At the SCAN level, HgAl4As4Se in R3m, #160 shows a hole mass (harmonic mean over directions) of 0.322 m_e. According to r2SCAN+D3(BJ), C6H5BrN2 in P-1, #2 (at 1 GPa) has a calculated smallest direct gap of 2.179 eV. According to DFT (PBEsol), Nb4Fe4Ru4Al3Ga in P-43m, #215 has a formation energy of -0.48 eV per atom. According to hybrid DFT (HSE06), Li2AgAsI6 in R-3 (remark: doubtful) has an electron effective mass of 1.25 electron masses.